With PBEsol+D3(BJ), we obtain for trigonal CdZn₅S₄Se₂ [P3m1, trigonal] a calculated band gap of 0.70 eV.

With M06-SX, we obtain for rhombohedral K₃AuC₄N₄ [R3c, rhombohedral] a calculated band gap of 5.93 eV.

With HISS, we obtain for rhombohedral PbS [R3m, rhombohedral] a calculated band gap of 2.22 eV. Experiment gives PbS (Fm-3m) a band gap of 0.41 eV (bulk).

Calculations on tetragonal AgHg₂InTe₄ [I-42m, tetragonal] with HSE06 hybrid DFT yield a calculated band gap of 0.44 eV.